Simulation summary

[r2SCAN+rVV10] monoclinic Cd2TeS (Cm, No. 8): energy of formation = -0.63 eV per atom
[r²SCAN] tetragonal TaFePd6 (P4/mmm, No. 123): energy of formation = -0.32 eV per atom
[r²SCAN] hexagonal Ta4SiC2 (P6_3/mmc, No. 194), (20-23) face: surface energy = 2.70 J/m²
[the study of a defect (r2SCAN, against HSE06's band edges)] Bi3ScO6 (R-3), interstitial Na: interstitial's formation energy in mid-gap, from its element = -0.64 eV
[HSE06] Mg2NbN3 (C2/c): energy of formation = -1.07 eV per atom
[r²SCAN] Sc2MgN (P63/mmc), no spin: volume = 17.9 Å³ per atom
[r2SCAN+rVV10] In2Te5(I) (Cc): bulk modulus = 19 GPa
[r²SCAN] scheelite-type hafnium germanate, (001) face: adsorption energy of whole H2 in r2SCAN = -0.08 eV
[r²SCAN] SbAs2Se6 (C2/c), (30-1) surface: work function = 4.97 eV
[r2SCANh] Ba5BiIr4O18 (P1): calculated band gap = 1.39 eV
[r2SCAN+rVV10] orthorhombic barium disilicide: net moment = 0.00 μB per atom
[r²SCAN] orthorhombic cesium thiocyanate (CsSCN) (Pnma, No. 62), (010) face: surface energy = 0.12 J/m²